Computed values

amorphous indium-gallium oxide (1:2 In:Ga), O atom (bonded to 1 In and 2 Ga; 3.14 Å from the defect) at an O vacancy holding one H (charge -1; as H on metal; the missing O was bonded to 1 In and 2 Ga; nearest metals Ga at 1.5 Å, In at 1.6 Å, Ga at 2.3 Å, Ga at 3.3 Å and In at 3.4 Å)
functional: LAK on r²SCAN geometries
remark: such values missed their lab check; a learned potential made the glass; metals trap two of the electrons, and in HSE06 such forms are almost never as stable as charge +1
¹⁷O NMR quadrupolar coupling parameter C_Q: 5.24 MHz

amorphous gallium-zinc oxide (5:1 Ga:Zn), O atom (bonded to 3 Ga; 3.66 Å from the defect) at interstitial H (charge +1; as a hydroxyl; nearest metals Ga at 2.3 Å, Ga at 2.4 Å, Ga at 2.5 Å, Ga at 2.6 Å and Ga at 3.4 Å)
functional: HSE06 on r²SCAN geometries
remark: such values missed their lab check; a learned potential made the glass; includes a lasting rearrangement of the glass
¹⁷O NMR quadrupolar coupling parameter C_Q: 6.41 MHz

amorphous indium-zinc oxide (5:1 In:Zn), O atom (bonded to 4 In; 3.76 Å from the defect) at an O vacancy (charge +2; the missing O was bonded to 1 In and 2 Zn; nearest metals Zn at 2.0 Å, Zn at 2.1 Å, In at 2.3 Å, Zn at 3.2 Å and In at 3.6 Å)
functional: r²SCAN
remark: such values missed their lab check; a learned potential made the glass
¹⁷O NMR quadrupolar coupling parameter C_Q: -2.07 MHz
asymmetry parameter η of the electric field gradient tensor: 0.78

amorphous multicomponent oxide with In, Ga and Zn cations in a mole ratio of 10:1:1, O atom (bonded to 3 In; 2.96 Å from the defect) at interstitial H (charge +1; as a hydroxyl; nearest metals In at 2.7 Å, In at 2.7 Å, In at 2.7 Å, In at 3.2 Å and In at 3.2 Å)
functional: r²SCAN
remark: such values missed their lab check; a learned potential made the glass; the structure isn't a minimum in HSE06
¹⁷O NMR quadrupolar coupling parameter C_Q: -1.91 MHz
asymmetry parameter η of the electric field gradient tensor: 0.70